{"formula": "SiO2 on strain-relaxed Si0.25Ge0.75(001)", "case": "Ge atom (bonded to 1 F at 1.76 Å, 2 Si at 2.37 to 2.44 Å and 1 Ge at 2.47 Å; bonded to the added F; 1.5 Å into the Si0.25Ge0.75 from the interface) at a Ge dangling bond (backed by two Si and one Ge) with added F (charge 0; 0.6 Å into the Si0.25Ge0.75 from the interface) in a stack", "xc": "HSE06 ΔSCF", "remark": "atoms' shifts narrowly missed their lab check; one small model of the interface; the alloy is an ordered stand-in", "Ge 2p CLS vs. the same atom with the defect absent [eV]": 0.63}
{"formula": "a-In–Ga–Zn–O with cation ratio In:Ga:Zn = 1:4:1", "case": "O atom (bonded to 2 Ga and 1 Zn; 2.84 Å from the defect) at interstitial H (charge -1; as a hydroxyl; nearest metals Ga at 2.5 Å, Ga at 2.7 Å, In at 2.7 Å, In at 2.7 Å and Zn at 2.8 Å)", "xc": "LAK on r2SCAN geometries", "remark": "such values missed their lab check; a learned potential made the glass; metals trap two of the electrons, and in HSE06 such forms are almost never as stable as charge +1; includes a lasting rearrangement of the glass", "nuclear quadrupole coupling constant C_Q of ¹⁷O [MHz]": 5.69}
{"formula": "(10-14) surface of MnCl2", "case": "reaction Mn(N2H4)* + 2 Cl* → Mn vacancy + MnCl2(N2H4)(g) at a top Mn atom (originally bonded to 5 Cl), lateral cell area of 1.58 nm²", "xc": "rev-vdW-DF2//r2SCAN+rVV10", "remark": "not checked against measurements", "energy required for desorption of the etch product [eV]": 2.30}
{"formula": "non-crystalline SiOₓ of composition x = 1.75 (Si40O70 cell)", "case": "reaction Si-Si + HBr → Si-Br + H-Si of one molecule with one Si-Si bond, reaction at one typical bond 2.38 Å long, with 3 O and 1 Si around the attacked silicon and 3 O and 1 Si around the outgoing one, whose remaining bonds lie 107°, 108° and 118° from the reacting bond", "xc": "rev-vdW-DF2 on r2SCAN+rVV10 geometries", "remark": "barely checked against measurements; the glass is a bond-switching model; other bonds change too; probably about 0.2 eV too low, to judge by coupled cluster on molecules", "transition-state energy relative to the gas-phase molecule and pristine glass [eV]": 1.63, "E_a (from the molecule's lowest state next to the bond) [eV]": 1.44}
{"formula": "amorphous In-Ga-O with In:Ga = 2:1", "case": "O atom (bonded to 3 In and 1 Ga; 3.22 Å from the defect) at an O vacancy (charge 0; the missing O was bonded to 3 In and 1 Ga; nearest metals In at 2.0 Å, In at 2.1 Å, In at 2.1 Å, Ga at 2.3 Å and Ga at 4.0 Å)", "xc": "r2SCAN", "remark": "such values missed their lab check; a learned potential made the glass; it may ionize in a larger cell", "nuclear quadrupole coupling constant C_Q of ¹⁷O [MHz]": -2.22, "electric-field-gradient (EFG) asymmetry η": 0.66}
{"formula": "the reaction RuO4* → RuO3* + O* on Ru/Si-terminated CsCl-type RuSi(110) precovered with 16.5 Ru per nm²", "case": "0.97 nm² cell", "xc": "harmonic transition-state theory on optB88-vdW//rev-vdW-DF2", "remark": "the same calculation in rev-vdW-DF2 missed its lab check on clean surfaces' barriers; the surface itself rearranges; it may split as it lands; the program warned about an electronic state; may be too fast, as any rise to the separated fragments isn't counted", "base-10 logarithm of the forward reaction rate constant in s⁻¹ at 200 °C": 11.0, "base-10 logarithm of the forward reaction rate constant in s⁻¹ at 300 °C": 11.3, "base-10 logarithm of the forward reaction rate constant in s⁻¹ at 400 °C": 11.6}
{"formula": "β-phase Si3N4(0001) at coverages of 6.0 NH2 nm⁻² and 6.0 NH nm⁻²", "case": "reaction N-SiH2I* + NH2 → N-SiH2(NH2)* + I (ligand's substitution by a radical; following N-H* + SiH2I2 → N-SiH2I* + HI; the grafted Si is bonded to one NH of the surface), periodic cell with a 1.50 nm² cross section", "xc": "HSE06-D3(BJ)//r2SCAN+rVV10", "remark": "the products apart lie too high, without the free I atom's spin-orbit coupling", "theoretical band gap of the thin slab after the reaction step (surface states included, any gas-phase product removed) [eV]": 4.18, "highest occupied level of the slab relative to the vacuum level after the reaction and removal of any gaseous product [eV]": -4.91, "E_LUMO − E_vac of the slab after reaction, with any gaseous byproduct removed [eV]": -0.73}
{"formula": "rhombohedral lanthanum aluminum oxide", "sg": "R-3c", "case": "F-on-O substitution adjacent to a La vacancy defect, charge-state-specific ground-state geometry", "xc": "HSE06", "remark": "rough, as the host's stress is far from linear; not checked against measurements", "ΔE_form at ε_vol = -1.5% (hydrostatic), q = -2, E_F at VBM [meV]": -14, "ΔE_form at ε_vol = +1.5% (hydrostatic), q = -2, E_F at VBM [meV]": 6, "change in defect formation energy at +2% biaxial strain in the (001) plane for charge state -2, with the Fermi level at the VBM [meV]": -101, "change in defect formation energy at -1% strain under uniaxial stress along [100] for charge state -2, most favorable orientation, Fermi level at the VBM [meV]": -172}
{"formula": "RhSi (rhodium monosilicide)", "sg": "Pnma", "case": "Ag diffusion via vacancies, Rh-substitutional, in a pair with V_Rh, axes chosen so that c > a > b", "xc": "RPBE on r2SCAN geometries", "remark": "the same calculation in r2SCAN missed its lab check; an upper bound", "activation energy of diffusion at a fixed vacancy concentration [eV]": 2.49}
{"formula": "N on O's site near the interface of amorphous Al2O3 on amorphous InGa3Zn2O8", "case": "1.8 Å into the amorphous Al2O3 from interface 1, at a site bonded to 2 Al + 1 Ga", "xc": "HSE06", "remark": "one site in one model; includes a wider rearrangement of the stack; not converged with the cell's size; this method missed its lab check; includes rebonding", "ε_vert(+3→+2) − E_VBM(a-InGa3Zn2O8) [eV]": 3.00, "energy gained by relaxing the defect in charge state +2 from the geometry of charge state +3 [eV]": 1.86, "configuration coordinate displacement ΔQ for the +3/+2 transition [amu^½ Å]": 13.9}
{"formula": "Hf0.5Zr0.5O2:Ti (Pca2₁, Ti on 12.5% of cation sites)", "case": "Hf14Zr14Ti4O64 SQS (one configuration), (001) film strained biaxially by 0%, collective polarization reversal, anions crossing the cation planes, Pbcm-mediated", "xc": "PBEsol", "remark": "not checked against measurements", "barrier height for polarization switching [meV per formula unit]": 123.5, "ΔE(reversed − initial), same dopant site occupancy [meV per formula unit]": 0.6, "c-axis spontaneous polarization, half the polarization change on switching [μC/cm²]": 69.2}
{"formula": "an intermediate of the gas-phase ligand exchange NbH3Cp2 + Al(CH3)3 → NbH3(CH3)Cp + Al(CH3)2Cp", "case": "singlet, with both the old and the new bonds", "xc": "ωB97X-D3(BJ)", "Nb-H MBO (additional reactant–reactant bond)": 0.12, "sum of Hirshfeld charges on the atoms of the first reactant [e]": 0.08}
{"formula": "amorphous In-Zn oxide (In:Zn = 5:1)", "case": "metal with a share of the trapped electrons at an O vacancy holding one H (charge -1; with two electrons trapped on metals)", "xc": "HSE06 ΔSCF on r2SCAN geometries", "remark": "not checked against measurements; a learned potential made the glass; without the cell's charged background, about 0.2 eV higher per unit of positive charge; most sites may ionize in a larger cell; some sites aren't minima in HSE06; most sites are probably less stable than at charge +1", "ΔE_B(In 3d) relative to the In average in the defect-free film (mean of 21 sites where the atom is In) [eV]": -0.34, "lowest In 3d binding energy shift among 21 In sites with respect to the In average in the defect-free film [eV]": -0.77, "highest indium 3d binding-energy shift among the 21 sites occupied by indium, with that element's mean in the defect-free film taken as zero [eV]": 0.15, "mean In 3d core-level binding-energy shift over the 5 sites bonded to 3 O (relative to the In mean in the defect-free film) [eV]": -0.24, "mean In 3d core-level binding-energy shift over the 12 sites bonded to 4 O (relative to the In mean in the defect-free film) [eV]": -0.38}
{"formula": "cubic Y2O3", "sg": "Ia-3", "case": "Si on Y's site next to interstitial O, charge -1, C1 symmetry, atom: the defect's O, with 1 Si, 3 Y and 6 O as neighbours", "xc": "r2SCAN", "single-atom spring constant k_max along the stiffest direction with all other atoms clamped [eV/Å²]": 38.0, "second-largest eigenvalue of the single-atom Hessian (all other atoms frozen) [eV/Å²]": 14.4, "minimum principal value of the onsite force-constant tensor Φ_ii (all other atoms clamped) [eV/Å²]": 12.6}
{"formula": "unpassivated Si(111)-2×2 surface with silicon adatoms", "case": "reaction GeH3SiH3(g) → GeH3* + SiH3* (dissociative adsorption; GeH3 goes to the Si adatom and SiH3 to the Si rest atom) at an adatom and the nearest rest atom (bare Si and bare Si), 1.54 nm² slab cell", "xc": "RPBE//r2SCAN+rVV10", "remark": "r2SCAN+rVV10 missed its lab check on barriers", "E_a (relative to the adsorbed state) [eV]": 0.48, "saddle-point energy relative to the separated reactants [eV]": 0.66, "E_a,rev [eV]": 2.16, "overall energy barrier (largest rise from any state to a later one) [eV]": 0.66}
{"formula": "t-ZrO2 (101) slab in vacuum (P42/nmc, 6 cation layers)", "case": "indexed on a 3.6 × 3.6 × 5.2 Å cell, with 2 H2O taken up on each face, doped with 2 N for O and 1 O vacancy per 45 Å² cell, dopants in the outermost cation layer", "xc": "r2SCAN on r2SCAN+rVV10 geometries", "remark": "the same calculation in r2SCAN+rVV10 missed its lab check", "dopant E_seg vs. mid-film position (favorable if negative) [eV per N]": -1.663}
{"formula": "silicon dangling bond back-bonded to three N atoms with an H atom added, near the interface of Si3N4 on the polar faces of GaN", "case": "1.0 Å into amorphous Si3N4 from interface 2 (N face, (000-1), of GaN)", "xc": "HISS", "remark": "one site in one model; shallow levels aren't counted; a lower structure may be missing; a form with H as a separate proton is probably lower", "defect charge q stable over the whole GaN bandgap [e]": 0.00}
{"formula": "AlN (aluminium nitride)", "case": "Si-on-Al substitution adjacent to a N vacancy defect, charge -1, spin 1/2, about Cs symmetry, nucleus: Al with 3 N at 2.00 to 2.01 Å, with the most spin", "xc": "r2SCAN on HSE06 geometries", "e²qQ/h of ²⁷Al [MHz]": 5.54, "local spin population from Voronoi analysis [electrons]": 0.230}
{"formula": "C_O near the a-HfO2/a-In3GaZn2O8 interface", "case": "6.4 Å from interface 2 on the amorphous In3GaZn2O8 side", "xc": "r2SCAN", "remark": "one site in one model; one charge is only metastable; the glass itself may hold the carrier; includes a wider rearrangement of the stack; the same calculation in HSE06 missed its lab check", "(+6/+4) charge transition level above the a-In3GaZn2O8 VBM [eV]": 1.31, "(+5/+4) charge transition level above the a-In3GaZn2O8 VBM [eV]": -0.35}
{"formula": "SrTiO3 in the perovskite structure with 6 Ba and 6 Zr substituting for Sr and Ti, respectively, per 8 f.u.", "case": "single SQS realization, lattice and atoms fully relaxed at zero pressure, Cm, axes a_pc ≤ b_pc ≤ c_pc", "xc": "PBEsol", "remark": "not checked against measurements", "a-axis length [Å]": 4.106, "unit cell parameter b [Å]": 4.106, "lattice parameter c [Å]": 4.129, "V/Z [Å^3]": 69.62, "average M–X–M angle between connected octahedra [degrees]": 168.1, "maximum angular distortion of the unit cell from 90° [degrees]": 0.1}
{"formula": "reaction AlH(N(CH3)3)* → AlH* + N(CH3)3* on Al-terminated D023-ZrAl3(110)", "xc": "rev-vdW-DF2", "remark": "this method missed its lab check", "barrier height from the adsorbed reactant to the transition state [eV]": 0.65}
{"formula": "gaseous Si(OMe)2(dmae)", "case": "name: (2-dimethylaminoethoxo)dimethoxosilicon", "xc": "ωB97M-V//ωB97X-D3(BJ)", "remark": "not checked against measurements", "adiabatic electron affinity EA_ad (anion undergoes rearrangement) [eV]": 1.39}
{"formula": "GaN (P63mc) at a doping level of 1.2×10²¹ cm⁻³ (2.78% substitution of N by Bi)", "case": "regularly spaced neutral dopants, constrained to the pristine r2SCAN cell, no SO coupling", "xc": "HSE06 on r2SCAN geometries", "remark": "not checked against measurements", "change in VBM energy due to doping, with the host atom cores as reference [eV]": -0.152, "unfolded spectral weight of the valence band maximum [%]": 80, "VBM weight on Bi [%]": 0.9, "CBM shift upon doping, with host-core alignment [eV]": 0.003, "band-unfolding weight of the CBM state [%]": 92, "Bi contribution to the conduction band minimum [%]": 0.9}
{"formula": "InP (indium monophosphide)", "case": "Na-on-In substitution, -1 charge state, S = 1/2, near-C3v symmetry", "xc": "r2SCAN on HSE06 geometries", "spin population summed over all In atoms [electrons]": 0.00, "spin population summed over all Na atoms [electrons]": 0.05, "spin population summed over all P atoms [electrons]": 0.95}
{"formula": "elementary step CH3OH* → CH3O* + H* on CH2CHCH2-covered Ir(111) with 2.9 preadsorbed CH2CHCH2 per nm²", "case": "simulation cell of 1.03 nm² in the surface plane", "xc": "harmonic transition-state theory on RPBE//rev-vdW-DF2", "remark": "any barrier to entering the layer is left out", "log10 of the reactive sticking probability at 300 °C, assuming no blocking by the layer": -12.3}
{"formula": "zinc-blende ZnS(110), with one H2S for each top Zn, a third of them split into SH and H", "case": "surface Zn atom (bonded to 3 S, and to N of the adsorbate; 2.0 Å below the adsorbate-free surface's top heavy atom) beside reacted aniline (bonded to the surface, from which H2S came loose), coverage 0.82 per nm²", "xc": "HSE06 ΔSCF on r2SCAN+rVV10 geometries", "remark": "its lab check passed, but had no case like this; the surface is metastable, as it has a lower form; its calibration, in a metal, may not carry over; other products may be lower", "Zn 2p3/2 core ionization energy (relative to the vacuum level of the surface with no adsorbate, calibrated using one experimental peak) [eV]": 1026.83}
{"formula": "c-indium sesquioxide", "case": "N-on-O substitution adjacent to a N-on-O substitution, charge +2, spin 1, about C2 symmetry, nucleus: In with 5 O at 2.11 to 2.20 Å and 1 N at 2.47 Å, 2.47 Å from the atom with the most spin, mean of 2 alike", "xc": "PBEsol on HSE06 geometries", "¹¹⁵In nuclear quadrupole coupling constant [MHz]": 230, "local spin population from Voronoi analysis [electrons]": 0.033}
{"formula": "bond-breaking step COOH* → CO* + OH* on η2-CuAl(001) (b < c < a) terminated in Al/Cu", "xc": "harmonic transition-state theory on optB88-vdW//rev-vdW-DF2", "remark": "the same calculation in rev-vdW-DF2 missed its lab check on barriers", "base-10 logarithm of the forward reaction rate constant in s⁻¹ at 200 °C": 7.8, "base-10 logarithm of the forward reaction rate constant in s⁻¹ at 300 °C": 8.7, "base-10 logarithm of the forward reaction rate constant in s⁻¹ at 400 °C": 9.5, "300 °C reverse rate constant per site at unit coverages, log10(k/s⁻¹)": 4.3}
{"formula": "amorphous InGaZnO4 (cooled at 3 K/ps)", "case": "O atom (bonded to 4 In; 2.98 Å from the defect) at an O vacancy holding one H (charge -1; as H on metal; the missing O was bonded to 2 In and 1 Zn; nearest metals In at 1.8 Å, In at 1.9 Å, Zn at 2.2 Å, Ga at 3.3 Å and Zn at 3.5 Å)", "xc": "HSE06 on r2SCAN geometries", "remark": "such values missed their lab check; a learned potential made the glass; it may ionize in a larger cell; metals trap two of the electrons, and in HSE06 such forms are almost never as stable as charge +1", "nuclear quadrupole coupling constant C_Q of ¹⁷O [MHz]": 3.26}
{"formula": "amorphous In-Ga-O with In:Ga = 1:5", "case": "13 non-hydroxyl O atoms (those within 4 Å of the defect) at interstitial H (charge -1; as a hydroxyl; nearest metals Ga at 2.2 Å, Ga at 2.3 Å, In at 2.7 Å, Ga at 3.3 Å and Ga at 3.6 Å)", "xc": "r2SCAN", "remark": "not checked against measurements; a learned potential made the glass; the structure isn't a minimum in HSE06; it may ionize in a larger cell; metals trap two of the electrons, and in HSE06 such forms are almost never as stable as charge +1; without the cell's charged background, about 0.2 eV higher per unit of positive charge", "average initial-state O 1s core-level binding energy shift relative to the same atoms in the defect-free structure [eV]": -0.01}
{"formula": "the reaction Ru(C6H6)(chd)* → Ru(C6H6)* + chd* on Ru(0001) precovered with 7.5 CO per nm²", "case": "1.59 nm² cell, chd: 1,3-cyclohexadiene", "xc": "harmonic transition-state theory on r2SCAN+rVV10//rev-vdW-DF2", "remark": "the same calculation in rev-vdW-DF2 missed its lab check on clean surfaces' barriers; the barrier may be too high, as the path starts above the reactants' lowest state; the path may rise further; only an estimate, as no saddle converged; may be too fast, as any rise to the separated fragments isn't counted", "base-10 logarithm of the forward reaction rate constant in s⁻¹ at 200 °C": -9.7, "base-10 logarithm of the forward reaction rate constant in s⁻¹ at 300 °C": -5.8, "base-10 logarithm of the forward reaction rate constant in s⁻¹ at 400 °C": -3.0}
{"formula": "amorphous SiC:H with a hydrogen content of 42 at.% (simulation cell Si40C44H60)", "case": "reaction Si-CH3 + H2S → Si-SH + CH4 of one molecule with one Si-CH3 bond, at a representative 1.89 Å Si–C bond, with the attacked Si coordinated by 4 C, and the leaving C by 3 H and 1 Si at 111°, 111° and 112° to that bond", "xc": "transition-state theory on r2SCAN+rVV10", "remark": "not checked against measurements; the glass is a bond-switching model; no tunnelling or back reaction", "log₁₀ A (pre-exponential factor A in s⁻¹, with zero-point correction, 25 °C)": 13.2, "decadic logarithm of the rate coefficient in s⁻¹ for a molecule in the site neighbouring the bond at 400 °C": 0.8, "lg r at 400 °C (reaction frequency r per bond in s⁻¹, gas uptake equilibrated at 1 bar)": -14.2, "log₁₀ A (pre-exponential factor A in s⁻¹, with zero-point correction, 400 °C)": 13.2, "decadic logarithm of the rate coefficient in s⁻¹ for a molecule in the site neighbouring the bond at 900 °C": 6.1, "lg r at 900 °C (reaction frequency r per bond in s⁻¹, gas uptake equilibrated at 1 bar)": -5.8}